DFT results

Task: estimate the r²SCAN+rVV10 result for cubic Zn4TeSe3 (P-43m).
Answer: shear modulus 28 GPa and Young's modulus 74 GPa

Task: estimate the r²SCAN+DMFT at 600 K with no U on the anions, paramagnetic result for Sr3Ni2(CN2)N2 (P-4m2) (double counting: following, bands: r2scan, kelvin: 600, wavelength: 5000).
Answer: energy of the lowest plasmon by DMFT, for the best-conducting or the mean polarisation 1.62 eV